Simulation summary

Y3CuNi2 [P4/mmm]
functional: r²SCAN
remark: without LO-TO splitting
maximum zone-center phonon frequency (no LO-TO splitting): 175 cm^-1